First-principles data

According to r2SCAN, Pt₈Ba₂P (Amm2) has a D(E_F) with spin-orbit interaction of 0.40 per eV per atom.

At the r2SCAN level, CuAuSn2 (P-3m1) shows a D(E_F) with spin-orbit interaction of 0.32 per eV per atom.